First-principles data

With r2SCAN+rVV10 with HSE06 band edges, we obtain for the MnPd(110)/CuSbS2(001) contact (remark: this method failed a lab check: a barrier's change between two metals on one substrate) an Ec − EF at the interface of 0.39 eV and an EF − Ev at the interface of 1.25 eV.
Calculations on crystalline Mo3WN4 on a-Al2O3, with 2 interfacial O atoms per nm² with r2SCAN with HSE06 band edges (remark: a learned potential made the glass; doubtful) yield an EF − Ev at the interface of 3.764 eV.
With DFT (r2SCAN), we obtain for the YNi–AlN(000-1) interface an interface energy of 1.32 J/m2.
With dielectric-dependent PBE0, we obtain for a-Si0.6Ca0.4O1.6 on top of MoS2 monolayer (remark: a learned potential made the glass; this method failed its lab check) a computed electronic band gap of the insulating layer of 7.885 eV.
Calculations on Sb in place of Si at the interface of TiN(001) on Si(001) (1.35×10¹⁴ per cm²) with hybrid DFT (HSE06) (remark: a nearly equal site gives another shift; a lone dopant may differ; an idealized interface; the same calculation in r2SCAN failed its lab check) yield a relative energy when substituting for Si in the bulk-like region of Si (main interface site = 0) of 1.31 eV, a relative energy (Si site in the 3rd Si atomic layer vs. main interface site) of 0.57 eV and an energy on the substitutional site in the first atomic layer of Si relative to the main interface site of 0.00 eV.
With r2SCAN+rVV10 with HSE06 band edges, we obtain for the ZrPtGe(100)/ScTaO4(11-1) contact (remark: this method failed a lab check: a barrier's change between two metals on one substrate) an Ec − EF at the interface of 1.02 eV and an EF − Ev at the interface of 4.77 eV.
Calculations on IrO2(100)/Co2MnSi(110) with r2SCAN+rVV10 yield a W_sep of 3.51 J/m2, a minimum interfacial distance of 1.82 angstrom and a Φ(IrO2) − Φ(Co2MnSi) of 1.48 eV.
Calculations on Cu2CdGeTe4(001)/ZnGa2O4(100) with r2SCAN+rVV10 yield a minimum interfacial distance of 1.89 angstrom and an interface dipole Δ of -1.07 eV.
With DFT (r2SCAN), we obtain for the RhSn2–ZnSe(001) interface an interface energy of 0.90 J/m2.
Calculations on Fm-3m ThGe(100) on R-3m KSmS2(10-14) with r2SCAN+rVV10 yield a minimum interfacial distance of 2.87 angstrom and an interface dipole Δ of 0.76 eV.
Calculations on SiC(110) [F-43m] on a BP(110) substrate with r2SCAN+rVV10 yield a VBO (SiC − BP) of -1.56 eV.
Calculations on the ScH2–Si(001) interface with r2SCAN with HSE06 band edges (remark: this method failed its lab check) yield an Ec − EF at the interface of 0.15 eV and an EF − Ev at the interface of 0.97 eV.
With a dielectric-dependent hybrid with spin–orbit coupling, we obtain for the junction between BiInO3 and BaTiO3, (001) orientation, at the in-plane lattice constant of BaTiO3 a VBO (BiInO3 − BaTiO3) of 0.666 eV, a computed bandgap of BiInO3 of 3.570 eV and a computed bandgap of BaTiO3 of 3.187 eV.
Calculations on Al in place of Si at the interface of Ti5Si3(0001) on Si(111) (1.95×10¹⁴ per cm²) with hybrid DFT (HSE06) (remark: another sort of site lies lower; the contact is strongly strained; an idealized interface; the same calculation in r2SCAN failed its lab check) yield an interface segregation energy E_seg with respect to bulk Si of -1.47 eV, a bulk-to-interface segregation energy ΔE_seg (Ti5Si3 bulk reference) of -1.40 eV and an E(impurity in Ti5Si3) − E(impurity in Si) of -0.07 eV.
With DFT (r2SCAN), we obtain for largely disordered AlBe on amorphous HfO2 (remark: a learned potential made the glass; this method failed its lab check) an effective gate work function φm,eff of 3.577 eV.
With r2SCAN+rVV10 with HSE06 band edges, we obtain for the NbAs(103)/KErS2(10-14) contact (remark: this method failed a lab check: a barrier's change between two metals on one substrate; 4f levels left out) an Ec − EF at the interface of 1.39 eV and an EF − Ev at the interface of 1.81 eV.
Calculations on two-layer Pb2Bi2S5 with r2SCAN+rVV10 yield a normal stiffness of 33.1 GPa/nm, a tangential interface stiffness (Kt) of 16.0 GPa/nm and a spacing between the closest atomic planes of the two layers of 2.742 angstrom.
Calculations on the junction between SrSn0.25Hf0.75O3 and PbHfO3, (001) orientation, at the in-plane lattice constant of PbHfO3 with a dielectric-dependent hybrid with spin–orbit coupling (remark: this method failed a lab check: barrier for electrons) yield a CBO (PbHfO3 − SrSn0.25Hf0.75O3) of -1.746 eV.
With HSE06 with spin–orbit coupling, we obtain for the junction between Zn0.5Hg0.5S and Ga0.75Al0.25As, (110) orientation, at the in-plane lattice constant of Ge (remark: this method failed a lab check: barrier for electrons) a CBO (Ga0.75Al0.25As − Zn0.5Hg0.5S) of 0.957 eV.
With HSE06 with spin–orbit coupling, we obtain for Zn0.875Cd0.125Se/Cd0.1875Mg0.8125S0.75Se0.25 on GaAs(110) a CBO (Cd0.1875Mg0.8125S0.75Se0.25 − Zn0.875Cd0.125Se) of 0.334 eV, a VBO (Zn0.875Cd0.125Se − Cd0.1875Mg0.8125S0.75Se0.25) of 1.023 eV, a computed bandgap of Zn0.875Cd0.125Se of 2.143 eV and a computed bandgap of Cd0.1875Mg0.8125S0.75Se0.25 of 3.499 eV.
With DFT (r2SCAN), we obtain for YTe on SiGe(110) an interface energy of 0.36 J/m2.
Calculations on F-43m GaAs(110) on P-4m2 Si3Ge(112) [diamond structure (110)] with hybrid DFT (HSE06) (remark: not checked against measurements) yield a VBO (GaAs − Si3Ge) of -0.14 eV and a CBO (GaAs − Si3Ge) of 0.36 eV.
With r2SCAN+rVV10, we obtain for the Sb(0001)/Sc2Si2O7(110) (thortveitite structure) interface (remark: this method failed a lab check: a work of adhesion's change between two substrates) a W_sep of 0.34 J/m2, an interfacial work of adhesion (bounded above by 2γ of the metal) of 0.34 J/m2 and a θc of 83 degrees.
With r2SCAN+rVV10, we obtain for SrNbO3(100)/AgScO2(0001) (remark: this method failed a lab check: work of separation) a W_sep of 2.05 J/m2.
With r2SCAN+rVV10, we obtain for TiS2(0001)/MgAl2Se4(0001) a W_sep of 0.25 J/m2, a minimum interfacial distance of 3.49 angstrom and an interface dipole Δ of 0.88 eV.
With r2SCAN+rVV10, we obtain for Li2O(111)/hexagonal CuAlO2(10-10) a W_sep of 0.46 J/m2, a minimum interfacial distance of 2.02 angstrom and an interface dipole Δ of -0.30 eV.
Calculations on PtGe(001)/Cu2CdSiTe4(103) with r2SCAN+rVV10 yield a minimum interfacial distance of 2.39 angstrom and an interface dipole Δ of -0.01 eV.
Calculations on SrBi2Ta2O9(110)/BeO(10-10) with r2SCAN+rVV10 yield a W_sep of 0.96 J/m2, a minimum interfacial distance of 1.58 angstrom and an interface dipole Δ of -0.61 eV.
With r2SCAN with HSE06 band edges, we obtain for largely disordered HfPb on a-ZrO2, with 2 interfacial O atoms per nm² (remark: a learned potential made the glass; doubtful) an EF − Ev at the interface of 4.223 eV.
Calculations on Zn on a-Al2O3 with DFT (r2SCAN) (remark: a learned potential made the glass; this method failed a lab check: effective work function on HfO₂) yield an effective gate work function φm,eff of 3.898 eV.
With DFT (r2SCAN), we obtain for crystalline Ni on a-Al2O3, with 2 interfacial O atoms per nm² (remark: a learned potential made the glass; this method failed its lab check) an effective gate work function φm,eff of 5.204 eV.
With r2SCAN+rVV10, we obtain for Y2C3(110)/BaS3(001) a minimum interfacial distance of 2.61 angstrom and an interface dipole Δ of -1.27 eV.